DFT results

BaAg2SnS3Se (space group P1), manganese dopant on a silver site (Mn_Ag) (site 2 of 2), on 1 of 8 sublattice sites by DFT (r2SCAN) => energy of substitution -0.20 eV
HfSeTe(100) slab (space group F-43m), slab thickness = 9.7 Å by DFT (PBEsol) => work function 4.90 eV